DFT results

ordered NiTe₀.₅S₀.₅ in I4̄2d
functional: r2SCAN meta-GGA
states at Fermi level with spin-orbit coupling: 0.85 per eV per atom

Na₂Np₂HfS₆ in C2/m
functional: r2SCAN meta-GGA
net magnetic moment: 0.7 μB/atom

Fr₃KCd₂F₉ in P3̄m1
functional: r2SCAN meta-GGA
field gradient Vzz (K): -1.23 ×10²¹ V/m²
field gradient's asymmetry (K): 0.00
quadrupole coupling size (K): 1.79 MHz
highest NQR line (K): 0.897 MHz
field gradient Vzz (Cd): 1.36 ×10²¹ V/m²
field gradient's asymmetry (Cd): 0.00

Y₃IrS₂ in I4/mmm
functional: r2SCAN meta-GGA
formation energy: -1.8 eV/atom

ZrP₂ in Pnma
functional: r2SCAN meta-GGA
electrons per atom (filled shells, Zr 4d): 3.1
band centre from the Fermi level (filled shells, Zr 4d): -3.71 eV
electrons per atom (filled shells, P 3p): 3.5
band centre from the Fermi level (filled shells, P 3p): -4.03 eV

Ag₅F₆ in C2/m
functional: r2SCAN meta-GGA
mean Bader basin volume (Ag): 17.3 Å³
mean Bader basin volume (F): 13.0 Å³

C₄H₈CuN₄O₈ in C2/c
functional: r2SCAN+rVV10
distance to the next valence band of its spin: 0.25 eV

TlV₂Cl₈ in C2/m
functional: r2SCAN+U+rVV10
site moments (V): 1.34 μB

CsSnI3 in Pnma
functional: r2SCAN shifted to the HSE06 gap+SOC
theoretical onset above band gap: 0.00 eV
onset of direct absorption at 10 per μm: 1.76 eV
direct absorption at 589 nm: 14 per μm
efficiency of an ideal solar cell 0.5 μm thick by direct absorption: 20.9 %

Sc₂Rh₄ZnAl in P4/mmm
functional: r2SCAN meta-GGA
mean interband ε2 from 800 to 2500 nm: 35

ordered Ta₀.₅Nb₀.₅Mo in F4̄3m
functional: r2SCAN meta-GGA
electrons per atom (filled shells, Ta 5d): 3.9
band centre from the Fermi level (filled shells, Ta 5d): -1.97 eV
electrons per atom (filled shells, Nb 4d): 4.3
band centre from the Fermi level (filled shells, Nb 4d): -2.01 eV
electrons per atom (filled shells, Mo 4d): 5.2
band centre from the Fermi level (filled shells, Mo 4d): -2.19 eV

AlNpO₃ in R3̄c
functional: r2SCAN+U
net magnetic moment: 0.0 μB/atom